Calculated properties

With PBEsol, we obtain for the AsKNa2O4 (100) surface [I-42m] (11.5 Å film) a surface energy per unit area of 0.49 J m⁻². Calculations on the BeSTeZn (11-20) surface [R3m] (7.8 Å film) with LDA (remark: doubtful: it includes the strain energy of another functional's geometry) yield a surface energy per unit area of 0.18 J m⁻². Calculations on the ordered In0.5Ga0.5Bi (11-20) surface [R-3m] (8.5 Å film) with PW91 (remark: doubtful: it includes the strain energy of another functional's geometry) yield a surface energy per unit area of 0.32 J m⁻². Calculations on the hexagonal delafossite CuO2Sc (11-20) surface (6.4 Å film) with PBE (remark: doubtful: it includes the strain energy of another functional's geometry) yield a surface energy per unit area of 1.07 J m⁻². Calculations on the AgCl2Li (110) surface [P4/mmm] (10.7 Å film) with PBE (remark: doubtful: it includes the strain energy of another functional's geometry) yield a surface energy per unit area of 0.03 J m⁻². With PBE, we obtain for the zinc blende GaN (110) surface [F-43m] (6.4 Å film) (remark: doubtful: it includes the strain energy of another functional's geometry) a surface energy per unit area of 1.81 J m⁻². Calculations on the beta-NOTa (010) surface (5.1 Å film) with PET-OMAD-S (machine-learned potential) yield a surface energy per unit area of 3.11 J m⁻². Calculations on the AlNW2 (10-10) surface [P63/mmc] (12.3 Å film) with PBEsol (remark: doubtful: it includes the strain energy of another functional's geometry) yield a surface energy per unit area of 2.63 J m⁻². With PET-OMat-S (machine-learned potential), we obtain for the (11-20) surface of rhombohedral Bi [R-3m] (13.6 Å film) a surface energy per unit area of 0.38 J m⁻². Experiment gives Bi (phase not stated) a mean surface energy of 0.501 J/m² (509 to 518 K). With PBE, we obtain for the (11-20) surface of NiCuAl [P3m1] (4.0 Å film) a surface energy per unit area of 1.56 J m⁻². With PET-OMat-S (machine-learned potential), we obtain for the BrCl5Cs2Sn (100) surface [I4mm] (11.1 Å film) a surface energy per unit area of 0.07 J m⁻². With LDA, we obtain for a (001) slab of galena (PbS) [Fm-3m] (11.8 Å film) (remark: doubtful: it includes the strain energy of another functional's geometry) a surface energy per unit area of 0.30 J m⁻². Calculations on the ordered Cd0.4Zn0.6S (11-20) surface [R3m] (5.9 Å film) with PBEsol+D3(BJ) yield a surface energy per unit area of 0.76 J m⁻². With PBE+D3(BJ), we obtain for the BrCa2Sb (11-20) surface [P-6m2] (10.6 Å film) (remark: doubtful: it includes the strain energy of another functional's geometry) a surface energy per unit area of 0.19 J m⁻². Calculations on the HgMg2Te5Zn2 (11-20) surface [R3m] (6.8 Å film) with PET-OMat-S (machine-learned potential) yield a surface energy per unit area of 0.24 J m⁻². Calculations on the (0001) surface of YbMg2Sb2 [P-3m1] (7.4 Å film) with MACE-MPA-0+D3(BJ) (machine-learned potential) yield a surface energy per unit area of 0.80 J m⁻².